1. bilayer of GaSe-type Ga2SSe (Se-Ga-Ga-S from the bottom) on H-MoTe2 in AbA CbbC stacking, sites lettered from the bottom, anions in capitals, strained to a common lattice: r2SCAN+rVV10 (remark: not checked against measurements) absolute K-point VBM position (referenced to the vacuum above) -5.312 eV, projected weight of the highest-energy valence band state on layer 1 from the bottom 100 %, projected weight of the highest-energy valence band state on layer 2 from the bottom 0.00 %, K-valley conduction band edge E$_{c}$ relative to the vacuum level on the upper side -4.280 eV, CBM weight on layer 1 from the bottom 100 %, CBM weight on layer 2 from the bottom 0.00 %
2. clean Mo(110), C atom (in C6H18N3Ti; bonded to 3 H and N; C-N 1.44 Å) of the adsorbed product of the step Ti(NMe2)4 → Ti(NMe2)3* + NMe2*, coverage 0.89 per nm²: r2SCAN ΔSCF on r2SCAN+rVV10 geometries (remark: its lab check passed, but had no case like this; the product may have lower forms; the hole is probably overscreened in this small cell) C 1s binding energy (referenced to the Fermi level, calibrated to one measured line) 285.68 eV
3. aqueous species Ru(C$_{3}$H$_{2}$O$_{4}$)(H$_{2}$O)$_{4}$⁺, octahedral, doublet, ligand bound by 2 carboxyl O; ligand, in any protonation state: malonate: B3LYP-D4/C-PCM with no outer waters highest harmonic vibrational frequency 3790 cm^-1
4. face-centred cubic copper with a clean, flat (110) surface, 108 Å² surface cell: LAK + Boltzmann transport (remark: the same calculation in r2SCAN missed its lab check) diffuse scattering fraction 1 - p (0 for specular scattering) 0.110, current-direction-averaged slope of film resistivity versus inverse thickness per surface, thick-film limit 1.45 μΩ cm nm, dρ/d(1/t) per surface in the thick-film limit, J ∥ [1-10] 0.43 μΩ cm nm, dρ/d(1/t) per surface in the thick-film limit, J ∥ [001] 2.49 μΩ cm nm, unrelaxed 1 − p, with p the Fuchs specularity parameter (0 for specular reflection) 0.113, (ρ − ρ$_{bulk}$)·d per surface of a thick film in the fully diffuse limit 13.18 μΩ cm nm
5. gaseous GaMe(OiPr), name: isopropoxo(methyl)gallium: r2SCAN-D4//ωB97X-D3(BJ) (remark: not checked against measurements) vertical ionization potential 7.33 eV, adiabatic ionization energy 6.41 eV, vertical electron affinity (VEA) 0.84 eV, adiabatic electron affinity EA_ad 1.40 eV, vertical detachment energy of the anion 1.67 eV
6. amorphous Ga-Zn mixed oxide with a molar Ga-to-Zn ratio of 1:1, O atom (bonded to 1 Ga and 3 Zn; 2.93 Å from the defect) at interstitial H (charge -1; as H on metal; nearest metals Zn at 1.7 Å, Zn at 1.9 Å, Zn at 2.3 Å, Zn at 2.8 Å and Zn at 3.0 Å): DFT-r2SCAN (remark: not checked against measurements; a learned potential made the glass; usually not the lowest form at this charge; includes a lasting rearrangement of the glass; without the cell's charged background, about 0.2 eV higher per unit of positive charge; with the core hole its sign may differ) initial-state O 1s core-level shift (CLS) from the mean O binding energy in the defect-free film -0.43 eV, initial-state contribution to the O 1s binding energy shift, referenced to the same atom with no defect present 0.07 eV
7. orthorhombic Ta$_{3}$N$_{5}$ (Cmcm, no. 63), F at an interstitial site, with the pure elements as reservoirs: DFT-HSE06 (remark: a lower state may be missing; not checked against measurements) ΔE$_{f}$(q = -1) with the Fermi energy at the VBM -0.42 eV
8. transition state in the aqueous oxidation of the Si-Ge bond of SiH2(GeH3)-GeH3 (a cluster model of SiGe) by peracetic acid, 3 further explicit waters, etchant at 1 mol/L, one-step oxidation; at this point: Si-O forms, Ge-O forms, Si-Ge breaks, O-O breaks and H transfer: ωB97M-V/SMD//B3LYP-D4 Wiberg bond order (WBO) of the silicon–germanium bond to the leaving group 0.76, IAO-derived charge of the silicon center 0.53 e, q$_{IAO}$(leaving Ge) 0.19 e, Wiberg index for the partially formed Si-O bond 0.41